Computed values

bixbyite-structure In2O3(111) fluorinated to 3.4 F per nm², reaction In* + 3 F* + Al(CH3)3(g) → In vacancy + InF2(CH3)(g) + AlF(CH3)2(g) at a top In atom (originally bonded to 3 O and 3 F), 1.78 nm² cell / HSE06-D3(BJ)//r²SCAN+rVV10 (remark: r2SCAN+rVV10 missed its lab check on which materials etch) / overall reaction energy per atom removed 4.42 eV
near-interface Si dangling-bond defect in HfO2/Si(001) (three Si neighbors) after substitution of N for the undercoordinated atom, 0.7 Å into the Si from interface 2, the lower (001) face of Si against HfO2 / HISS (remark: one site in one model; one charge is only metastable; its depth differs with its charge; the same calculation in HSE06 missed its lab check) / transition level above valence band of Si (0/-1) 1.97 eV / transition level above valence band of Si (0/-2) 1.58 eV
gas-phase dissociative electron attachment e⁻ + TiCl3(NMe2) → TiCl3⁻ + NMe2 / B2GP-PLYP-D3(BJ)//ωB97X-D3(BJ) (remark: not checked against measurements) / thermochemical threshold energy at 0 K 1.39 eV
amorphous InGaZnO4 with a surface OH density of 6.9 nm⁻², N atom (in C6H18HfN3; bonded to 2 C and Hf; one of 2 alike) of the adsorbed product of the step O-H* + Hf(NMe2)4 → O-Hf(NMe2)3* + HNMe2, coverage 0.86 per nm² / r²SCAN+rVV10 (remark: one small patch, and a learned potential made the glass; the surface is metastable, as it has a lower form; the product may have lower forms) / shortest bond length N-C 1.44 Å / longest bond length N-C 1.45 Å / bond length N-Hf 2.05 Å / height above the adsorbate-free surface's top heavy atom 2.6 Å
HCN* dissociation to CH* + N* on the CoSi(100) surface exposing both Co and Si / harmonic transition-state theory on r²SCAN+rVV10//rev-vdW-DF2 (remark: the same calculation in rev-vdW-DF2 missed its lab check on barriers; the slab's lower magnetic state isn't used) / log10 of the forward rate constant in s⁻¹ (200 °C) -0.8 / log10 of the forward rate constant in s⁻¹ (300 °C) 1.5 / log10 of the forward rate constant in s⁻¹ (400 °C) 3.2 / log10 of the reaction probability per collision from the gas (300 °C) -2.4
the reaction CHNH* → CNH* + H* on Si-terminated tetragonal MoSi2(112) / RPBE//rev-vdW-DF2 / activation barrier from the adsorbed reactant 1.09 eV
lone Mo adatom on two epitaxial Ru monolayers strained to the in-plane lattice of the underlying Ir(111) / transition-state theory on RPBE with r²SCAN+rVV10's prefactor (remark: not checked against measurements; the added element's arrangement is assumed) / rate per path of hopping in the easiest direction (25 °C) 2800 s⁻¹ / rate per path of hopping in the easiest direction (100 °C) 180000 s⁻¹ / rate per path of hopping in the easiest direction (250 °C) 2.1e+07 s⁻¹ / rate per path of hopping in the easiest direction (400 °C) 2.9e+08 s⁻¹
CsCl-type NiAl(110) / about 10 Å of melt-quenched TaN / CsCl-type NiAl(110) junction, the lowest in energy of 3 small samples, listed from the bottom up, close-packed rows parallel / r2SCAN (remark: a learned potential made the glass) / net Bader charge per area of the lower NiAl -0.2 e/nm² / net Bader charge per area of the TaN -0.6 e/nm² / net Bader charge per area of the upper NiAl 0.8 e/nm²
the aqueous cleavage of the Si-N bond of SiF3-N(SiH3)2 (a cluster model of silicon nitride) by NH2OH (by its O), 3 further explicit waters, etchant at 1 mol/L, an alternative to the lowest path found, associative path / r²SCAN-D4/SMD//B3LYP-D4 (remark: this method missed its lab check; ωB97M-V's Si-N barriers are far below those from measured etch rates) / Gibbs energy barrier at 25 °C (largest rise from the reactants or any minimum reached first) 49.0 kJ/mol
one Ta atom on free-standing monolayer 1H-WS2 with O in place of one S of the upper face / RPBE on r²SCAN+rVV10 geometries (remark: the same calculation in r2SCAN+rVV10 missed its lab check) / energy relative to the free atom (at the transition state for passing through) 0.51 eV / energy relative to an adatom on the pristine sheet (at the transition state for passing through) 2.05 eV
the gas-phase dissociative ionization e⁻ + GeFI3 → GeFI2 + I⁺ + 2 e⁻ / r²SCAN-D4//ωB97X-D3(BJ) (remark: not checked against measurements) / thermochemical threshold energy at 0 K 12.70 eV
CHCHO adsorbed on the Ru(10-15) surface / rev-vdW-DF2 / net Bader charge on the adsorbate -0.78 e / work function change on adsorption (one adsorbate per 1.35 nm²) -0.19 eV / highest harmonic wavenumber of the adsorbate 3007 cm-1
single W adatom on a pseudomorphic Nb bilayer on W(110) / PBEsol (remark: the same calculation in r2SCAN+rVV10 missed its lab check on metal adatoms; the added element's arrangement is assumed) / adsorption energy from the free atom (negative if bound) -6.199 eV
hydroxylated (101) surface of α-cristobalite SiO2 with 4.9 single silanol groups nm⁻², etch step (*CH2)2(*O)SiF + HCl(g) → (*CH2)(*O)SiClF + *CH3 (HCl breaking the Si-C back bond; CH2 in place of two of the site's O neighbours), 1.63 nm² cell / RPBE//r²SCAN+rVV10 (remark: not checked against measurements) / adsorption energy before reaction (negative if bound) -0.16 eV / reaction energy (from the separated reactants to the product) 0.52 eV / reaction energy (from the separated reactants to the product, at the best site found) 0.54 eV
parallel bilayer of Bi2Se3 on InSe in AbbA AbCaB stacking, sites lettered from the bottom, anions in capitals, strained to a common lattice / LDA (remark: not checked against measurements) / energy relative to AbbA BcAbC stacking 97.22 meV per unit cell / interlayer spacing between the facing atomic planes 3.559 Å / electrostatic potential step (vacuum above minus below) -48.8 mV
protonolysis reaction RuOF4(g) + N2H4(g) → RuO(NH2NH)F3(g) + HF(g) / ωB97X-D3(BJ) / activation entropy at 298 K and 1 bar (from separated reactants, singlet path) -163.6 J/(mol K) / zero-point contribution to the activation enthalpy (from separated reactants, singlet path) -4.8 kJ/mol
gas-phase reaction ScCp2F → ScCp2 + F / ωB97M(2)//PBE0-D3(BJ) (remark: not checked against measurements) / bond dissociation enthalpy at 298 K 627.6 kJ/mol
CH3C(CH3)NH* → CH3C(CH3)N* + H* on Mo(321) / r²SCAN+rVV10//rev-vdW-DF2 (remark: not checked against measurements) / reaction energy (each species adsorbed separately) -0.80 eV
4H-SiC [P63mc], N on C's site next to interstitial O, 4H polytype, charge -1, Cs symmetry / PBEsol at r²SCAN's lattice (remark: further local modes may be missing) / mean distance from O to 2 Si neighbours (for the defect's O) 1.695 Å / mean distance from N to 2 Si neighbours (for the defect's N) 1.780 Å
β-Si3N4(0001) with 6.0 NH2 and 6.0 NH per nm², reaction N-SiH(NMe2)2* + H → N-SiH(NMe2)(NMeCH2)* + H2 (hydrogen abstraction by a radical; following N-H* + SiH(NMe2)3 → N-SiH(NMe2)2* + HNMe2; the grafted Si is bonded to one NH of the surface), 1.50 nm² cell / ωB97M-V//r²SCAN+rVV10 with a CCSD(T) cluster correction (remark: not checked against measurements) / activation barrier (from the adsorbed state) 0.08 eV / transition-state energy (relative to the separated reactants) 0.24 eV / reverse barrier (from the adsorbed products) 0.75 eV / overall barrier (largest rise from any state to a later one, desorption included) 0.24 eV
gas-phase reaction Si(CH3)3(N(CH3)2) + Si(CH3)(OSiH3)3 → Si(CH3)4 + Si(OSiH3)3(N(CH3)2), second reactant: a molecular model of a methyl; surface modeled: a low-k organosilicate / ωB97M-V//ωB97X-D3(BJ) (remark: not checked against measurements) / reaction enthalpy at 298 K -7.5 kJ/mol / Gibbs energy of reaction at 100 °C and 1 bar -4.0 kJ/mol / Gibbs energy of reaction at 200 °C and 1 bar -2.9 kJ/mol / Gibbs energy of reaction at 300 °C and 1 bar -1.7 kJ/mol / Gibbs energy of reaction at 400 °C and 1 bar -0.5 kJ/mol
bare Cu(111), band of the up-and-down vibration of H bonded to three Cu (one mode per cell) at the reacting site after the step aniline → NHPh* + H* (aniline dissociates at a bond to H), 0.9 nm² cell / PBEsol (remark: not checked against measurements; the product may have lower forms) / infrared intensity (per cell, field normal to the surface) 1.2 km/mol
bare monoclinic ZrO2(-111), surface O atom (bonded to H and 2 Zr; 0.1 Å above the adsorbate-free surface's top heavy atom) beside reacted hexafluoroacetylacetone (enol) (split into C5HF6O2 (on Zr) and H (on O)), coverage 0.75 per nm² / r²SCAN ΔSCF on r²SCAN+rVV10 geometries (remark: its lab check passed, but had no case like this; other products may be lower) / core-level O 1s binding energy (from the vacuum level of the adsorbate-free surface, calibrated to one measured line) 536.68 eV / core-level O 1s binding-energy shift (relative to the substrate's own line) 1.53 eV / initial-state part of the O 1s shift (relative to the substrate's own line) 0.40 eV / final-state (screening) part of the O 1s shift (relative to the substrate's own line) 1.13 eV
rocksalt-structured AlN with substitutional Sc at a cation fraction of 41.7%, stress-free, one quasi-random Al28Sc20N48 cell / LDA / lattice constant a 4.213 Å